Computed values

InAl3Sb4 (P-43m), Al on In's site, in the growth that favours it most by r2SCAN+rVV10 with HSE06 band edges -> energy of defect formation with the Fermi level at the gap centre -0.04 eV
KBePO4 (Pna2_1, #33), K vacancy defect by r2SCAN with HSE06 band edges (remark: further charges may be stable) -> no-phonon line energy for electron trapping by the defect in charge state 0 5.50 eV, reorganization energy for electron capture by the q = 0 defect 1.49 eV, avg. phonon energy (e⁻ capture at q = 0) 91 meV, lower bound on the Huang–Rhys factor S for electron capture in charge state 0 16.4, classical electron capture barrier for charge state 0 2.69 eV, peak emission energy E_em for electron capture at charge 0 (if radiative) 4.01 eV
La2ZnPdO6 (P2_1/c, #14), F substituting for O, Wyckoff position 4e at (0.34, 0.21, 0.05), chemical potentials fixed by the host's decomposition products by r2SCAN with HSE06 band edges -> formation energy in the +1 charge state with the Fermi level at the valence band maximum -0.54 eV, formation energy in the 0 charge state with the Fermi level at the valence band maximum 1.60 eV, formation energy in the -1 charge state with the Fermi level at the valence band maximum 4.44 eV
bixbyite Y2O3, Ba substituting for Y, on the 8a site, fractional coordinates 0, 0, 0 by HSE06 (remark: further charges may be stable) -> free-to-bound emission linewidth at 300 K (electron capture in charge state 0) 0.72 eV
CaF2, O interstitial migration, fluorite-type, q = -2 by HSE06 (remark: In r2SCAN a form with the displaced host atom further from the guest, or the host further rearranged, lies up to 0.1 eV below the lowest compact form; this method missed its lab check) -> migration energy E_m for 3D transport 1.52 eV
Ba2Sb (I4/mmm, #139), (001) slab, top layer Ba, then Sb by r2SCAN+rVV10 -> half the trace of the surface stress tensor (tensile positive) 0.7 N/m
Ba3MgO (Pm-3m, #221), (110) slab, top layer a half-occupied layer of BaMgO, then 2 Ba by r2SCAN+rVV10 -> outward relaxation of surface O atoms relative to the slab center -0.66 angstrom, outward relaxation of surface Ba atoms relative to the slab center 0.44 angstrom, outward relaxation of surface Mg atoms relative to the slab center -0.30 angstrom
Ag2GeO3 (P212121), (010) surface, ending in O over O and AgGe by r2SCAN -> γ_surf 0.9 J m-2
Ag2CdSiSe3S (Cm, #8), F substituting for Se, on the 2a site, fractional coordinates 0.67, 0, 0.24 by DD-RSH-CAM -> (+/0) thermodynamic transition level above the valence band edge 1.89 eV, (+/0) thermodynamic transition level below the conduction band edge 0.02 eV
HgCdSeS (R3m), V on Cd's site, in the growth that favours it most by r2SCAN+rVV10 with HSE06 band edges (remark: further charges may be stable) -> formation energy in the +3 charge state with the Fermi level at the valence band maximum 0.75 eV, formation energy in the +2 charge state with the Fermi level at the valence band maximum 0.64 eV, formation energy in the +1 charge state with the Fermi level at the valence band maximum 0.49 eV
AgPdF5 (Immm), (001) surface, ending in F over AgPdF3 by r2SCAN -> half the trace of the surface stress tensor (tensile positive) 0.9 N/m
melilite-type Na2ZnV2O7, (101) slab, top layer O (out of 3 O), then Na, 2 O (out of 3 O) and V, from the bulk band edges by r2SCAN -> conduction band minimum below the vacuum level 4.2 eV
KB21H18 (C2, #5), H vacancy defect, 4c position, (x, y, z) = (0.24, 0.78, 0.23), μ_i fixed by equilibrium with the crystal's decomposition products by r2SCAN with HSE06 band edges -> formation energy in the +1 charge state with the Fermi level at the valence band maximum -1.31 eV, formation energy in the 0 charge state with the Fermi level at the valence band maximum 1.61 eV, formation energy in the -1 charge state with the Fermi level at the valence band maximum 5.67 eV
huntite-type CeSc3(BO3)4, (01-12) slab, top layer a half-occupied layer of O, then ScB, a half-occupied layer of O and O by r2SCAN+U -> outward relaxation of surface O atoms relative to the slab center -0.35 angstrom
ordered Cd0.5Zn0.5Se (P-4m2, #115), native Se interstitial, growth conditions giving the lowest defect formation energy by r2SCAN+rVV10 with HSE06 band edges -> energy of defect formation with the Fermi level at the gap centre 1.46 eV
SrSeO3 (P2_1/m, #11), O vacancy defect, reduced coordinates (0.83, 0.25, 0.89), position 2e by HSE06 -> (2+/+) thermodynamic transition level above the valence band edge 1.57 eV, (2+/+) thermodynamic transition level below the conduction band edge 3.58 eV, (+/0) thermodynamic transition level above the valence band edge 1.96 eV, (+/0) thermodynamic transition level below the conduction band edge 3.19 eV